DFT results

InRhS₂ in R3m | DFT-PBE | density: 5.85 g/cm³ | energy above competing phases: 152 meV/atom | cohesive energy: 3.92 eV/atom | states at Fermi level: 0.37 per eV per atom
YAgTe₂ in P-42₁m | HSE06+D3 | energy of formation: -1.12 eV/atom
SrLa₂Pb₂As₄ in P-3m1 | r2SCAN+rVV10 | calculated band gap: 0.00 eV
Li₂AgSn₂ in I4₁/amd | DFT-PBEsol | phonon-limited resistivity at 300 K along the best direction: 14.86 μΩ cm | ratio of the highest to the lowest resistivity by direction: 1.47 | phonon-limited resistivity at 77 K by Ziman's formula: 2.86 μΩ cm | rise of the phonon-limited resistivity with temperature at 300 K: 0.36 % per K | Drude lifetime of the electrons at 300 K: 14.5 fs | plasma energy in PBEsol: 4.50 eV
LuIn₇P₈S₃₂ in I-4 | r2SCAN+rVV10 | volume: 24.2 Å³/atom
1T-ZrSe₂ in P-3m1 | G0W0@r2SCAN (with r2SCAN's spin-orbit coupling added) | calculated least direct gap by G0W0 with spin-orbit coupling: 1.97 eV | calculated excess of the least direct gap over the band gap by G0W0 with spin-orbit coupling: 0.73 eV
K₂Al₂As₂O₇ in P-3m1, gap: G0W0 | the Bethe-Salpeter equation (on r2SCAN's bands, from G0W0's gap) | calculated photon energy of the first bright exciton (counted from G0W0's gap): 5.90 eV
Ta₂SbS₄ in P-3m1 | r2SCAN+rVV10 | density: 7.05 g/cm³ | energy above competing phases: 30 meV/atom | cohesive energy: 5.55 eV/atom | states at Fermi level: 0.43 per eV per atom
CdB21N21 in P-6 | r2SCAN+D4 | density: 2.10 g/cm³ | energy above competing phases: 36 meV/atom
Ce₃GeO₈ in I-42m | DFT-r2SCAN | density: 6.58 g/cm³ | energy above competing phases: 54 meV/atom | cohesive energy: 6.40 eV/atom
NbTcO₆ in P1 | vdW-DF-cx | net moment: 0.00 μB/atom
Tl₂TeS₂ in Cmc2₁ | r2SCAN+rVV10 | energy of formation: -0.28 eV/atom